{"formula": "a free-standing (001) film of 6 cation layers cut from polar orthorhombic (Pca21) Hf0.5Zr0.5O2", "case": "polar axis c, Hf and Zr in alternate planes, with 1 HCl taken up on each face per 26 Å² cell, faces named by its polarization as cut", "xc": "PBEsol on r2SCAN+rVV10 geometries", "remark": "not checked against measurements; the film left that phase as it relaxed, and what it became depends on the search; sensitive to the arrangement of H", "E_vac(P+ face) − E_vac(P− face) [eV]": 0.00}